PtBi2 (#164), initially C2/m by rSCAN (remark: doubtful: it includes the strain energy of another functional's geometry) → energy relative to the Pa-3 structure 32.99 meV/atom
CuBr (#194) by LDA (remark: doubtful: it includes the strain energy of another functional's geometry) → energy relative to the Pa-3 structure 24.91 meV/atom
CuS2 (P63/mmc) by PET-OMat-S (machine-learned potential) (remark: doubtful: it includes the strain energy of another functional's geometry) → energy relative to the Pa-3 structure 248.5 meV/atom
MgF2 (#74), initially C2/m by PET-MAD-S 1.6+D3(BJ) (machine-learned potential) → energy relative to the Pa-3 structure 141.8 meV/atom